Calculated properties

GGA-PBEsol predicts that Y3ScO6 (R-3) (uniaxially strained by -1% along [11-20]) has a static dielectric constant ε_0 of 14.